When a two-dimensional crystal of Se1 Te2 Y2 (bilayer, 0° twist, Te atop Te) is calculated with DFT-LDA, the E$_{vac}$ − E$_{CBM}$ is 5.27 eV. When a two-dimensional crystal of WS$_{2}$ (tungsten disulphide) (bilayer, 180° twist, S above a hollow site) is calculated with optB88-vdW, the E$_{vac}$ − E$_{CBM}$ is 4.16 eV. When a two-dimensional crystal of Bi1 S4 Sb1 Sn1 is calculated with PBE0@PBE (remark: doubtful), the E$_{vac}$ − E$_{CBM}$ is 4.75 eV. When a two-dimensional crystal of InTe (indium monotelluride) (parallel-stacked bilayer, Te on top of In) is calculated with PBE+D3(BJ), the E$_{vac}$ − E$_{CBM}$ is 4.02 eV. When a two-dimensional crystal of Se1 Te1 W1 (bilayer, 180° twist, Se above a hollow site) is calculated with optB86b-vdW (remark: doubtful), the E$_{vac}$ − E$_{CBM}$ is 3.35 eV. When a sheet of Sb2SSeTe (two layers, turned 180°, Te over Sb) is calculated with HSE03 (remark: doubtful), the E$_{vac}$ − E$_{CBM}$ is 5.60 eV. When a sheet of Bi2SeTe2 (two layers, parallel, Te over Bi) is calculated with DFT-LDA (remark: doubtful), the E$_{vac}$ − E$_{CBM}$ is 5.17 eV. When a two-dimensional crystal of Hg1 Pb1 Te2 (two monolayers stacked with a 180° twist, tellurium above tellurium) is calculated with r²SCAN+D3(BJ) (remark: doubtful), the E$_{vac}$ − E$_{CBM}$ is 4.69 eV. We ran DFT-LDA on a two-dimensional crystal of Bi1 Sb1 Se3 (2L, θ = 180°, Se aligned over a deeper Se atom) (remark: doubtful) and found that its E$_{vac}$ − E$_{CBM}$ is 5.31 eV. When a two-dimensional crystal of GaSe (gallium(II) selenide) (bilayer, 0° twist, Se atop Se) is calculated with PBE+D3(BJ), the E$_{vac}$ − E$_{CBM}$ is 3.90 eV. When a two-dimensional crystal of S1 Se1 W1 is calculated with vdW-DF-cx (remark: doubtful), the E$_{vac}$ − E$_{CBM}$ is 3.39 eV. We ran DFT-LDA on a two-dimensional crystal of WTe$_{2}$ (tungsten telluride) (bilayer, 180° twist, Te above a hollow site) and found that its E$_{vac}$ − E$_{CBM}$ is 3.89 eV. We ran hybrid DFT (HSE06) on a two-dimensional crystal of Sb2 Se2 Te1 (2L, θ = 180°, Se atop Te) (remark: doubtful) and found that its E$_{vac}$ − E$_{CBM}$ is 4.07 eV. When a two-dimensional crystal of Ga1 In1 Se1 Te1 (untwisted bilayer, Se facing a hollow of the other layer) is calculated with PBE+D3(BJ) (remark: doubtful), the E$_{vac}$ − E$_{CBM}$ is 3.74 eV. When a two-dimensional crystal of Ga1 In1 Se2 (bilayer, 180° twist, Se above a hollow site) is calculated with hybrid DFT (HSE06) (remark: doubtful), the E$_{vac}$ − E$_{CBM}$ is 4.03 eV. We ran DFT (r2SCAN) on a two-dimensional crystal of CoCl$_{2}$ (cobalt(II) chloride) and found that its E$_{vac}$ − E$_{CBM}$ is 5.28 eV. We ran r²SCAN+D4 on a sheet of BiSbTe3 (two layers, turned 180°, Te over Te) (remark: doubtful) and found that its E$_{vac}$ − E$_{CBM}$ is 4.11 eV. When a two-dimensional crystal of GaS (gallium(II) sulfide) (bilayer, 0° twist, S atop S) is calculated with PBE+D3(BJ), the E$_{vac}$ − E$_{CBM}$ is 3.86 eV. We ran hybrid DFT (HSE06) on a sheet of Cd2PCl (two layers, parallel, Cd over Cd) (remark: doubtful) and found that its E$_{vac}$ − E$_{CBM}$ is 4.60 eV. We ran DFT (r2SCAN) on a sheet of HfSe2 (two layers, parallel, Se over a deeper Se) and found that its E$_{vac}$ − E$_{CBM}$ is 5.03 eV. When a two-dimensional crystal of SnS$_{2}$ (tin(IV) sulfide) (two monolayers stacked with a 180° twist, sulfur above sulfur) is calculated with HSEsol, the E$_{vac}$ − E$_{CBM}$ is 5.16 eV. We ran DFT-LDA on a sheet of MoSe2 (two layers, parallel, Se over Mo) (remark: doubtful) and found that its E$_{vac}$ − E$_{CBM}$ is 4.23 eV. We ran rev-vdW-DF2 on a two-dimensional crystal of S1 Se1 Sn1 (parallel-stacked bilayer, Se on top of Sn) (remark: doubtful) and found that its E$_{vac}$ − E$_{CBM}$ is 5.99 eV. We ran DFT-LDA on a two-dimensional crystal of Ge1 Hg1 Se2 (two monolayers stacked with a 180° twist, selenium above selenium) (remark: doubtful: the smearing may have much effect on the result) and found that its E$_{vac}$ − E$_{CBM}$ is 5.59 eV.